{"compound": "K2BaPb3O8", "space_group": "R3m, rhombohedral", "method": "r2SCAN", "average K Bader charge [e]": 0.84, "average Ba Bader charge [e]": 1.60, "average Pb Bader charge [e]": 2.06, "average O Bader charge [e]": -1.18}
{"compound": "NiTi2O5", "space_group": "Cmcm, orthorhombic", "method": "r2SCAN+U", "average Ni Bader charge [e]": 1.38, "average Ti Bader charge [e]": 2.38, "average O Bader charge [e]": -1.23}